Calculated properties

Within CCSD(T)//ωB97X-D3(BJ), the reaction COS(g) + e⁻ → CO⁺(g) + S⁻(g) + e⁻ (remark: not checked against measurements) is found to have a thermochemical threshold energy at 0 K of 15.03 eV.
Within ωB97M-V//ωB97X-D3(BJ), the gas-phase dissociative ionization e⁻ + Ta(NtBu)Cl → Ta(NtBu) + Cl⁺ + 2 e⁻ (remark: not checked against measurements; spin-contaminated) is found to have a thermochemical threshold energy at 0 K of 17.51 eV.
the electron-impact fragmentation of PbI4 gas into a rearranged PbI3⁺ cation and the atomic anion I⁻ was studied in CCSD(T)//ωB97X-D3(BJ) (remark: not checked against measurements), where its thermochemical threshold energy at 0 K equals 6.29 eV.
electron-impact dissociative attachment of GeF4 gas forming GeF3 and F⁻ was studied in PBE0-D3(BJ)//ωB97X-D3(BJ) (remark: not checked against measurements), where its thermochemical threshold energy at 0 K equals 1.86 eV.
Within B2GP-PLYP-D3(BJ)//ωB97X-D3(BJ), the gas-phase electron-impact dissociative ionization e + Ta(SH)5 → Ta(SH)4⁺ + SH + 2e (remark: not checked against measurements) is found to have a thermochemical threshold energy at 0 K of 9.39 eV.
Within ωB97M-V//ωB97X-D3(BJ), electron-impact ion-pair formation from gas-phase Hf(NCO)4 yielding Hf(NCO)3⁺ and NCO⁻ (remark: not checked against measurements) is found to have a thermochemical threshold energy at 0 K of 9.23 eV.
the gas-phase dissociative ionization e⁻ + Hf(OMe)4(NHMe2) → Hf(OMe)3(NHMe2) + OCH3⁺ (rearranged) + 2 e⁻ was studied in PBE0-D3(BJ)//ωB97X-D3(BJ) (remark: not checked against measurements), where its thermochemical threshold energy at 0 K equals 12.26 eV.
Within r2SCAN-D4//ωB97X-D3(BJ), the gas-phase electron-impact dissociative ionization e + GeBr2I → GeBrI⁺ + Br + 2e (remark: not checked against measurements) is found to have a thermochemical threshold energy at 0 K of 10.91 eV.
dissociative ionisation of gas-phase C2N2 by electron impact, giving CN⁺, neutral CN and 2 outgoing electrons (parent molecule: cyanogen) was studied in B2GP-PLYP-D3(BJ)//ωB97X-D3(BJ) (remark: this method's mean absolute error is over its lab check's limit), where its thermochemical threshold energy at 0 K equals 20.27 eV.
the reaction SnHCl2(g) + e⁻ → SnCl2⁺(g) + H⁻(g) + e⁻ was studied in CCSD(T)//ωB97X-D3(BJ) (remark: not checked against measurements), where its thermochemical threshold energy at 0 K equals 10.28 eV.
the H-loss channel forming CF3CH(O)CF3⁻ in DEA to gaseous (CF3)2CHOH (parent molecule: hexafluoroisopropanol) was studied in B2GP-PLYP-D3(BJ)//ωB97X-D3(BJ) (remark: not checked against measurements), where its thermochemical threshold energy at 0 K equals 1.23 eV.
Within PBE0-D3(BJ)//ωB97X-D3(BJ), the gas-phase dissociative electron attachment e⁻ + ZrCp(NMe2)2 → ZrCp(NMe2) + NMe2⁻ (remark: not checked against measurements) is found to have a thermochemical threshold energy at 0 K of 3.28 eV.